| crystal | space group | case | method | computed bandgap energy [eV] |
|---|---|---|---|---|
| SrZrO3 | C2/c | (001) surface plane, 11.1 Å thick layer | rVV10 | 3.3 |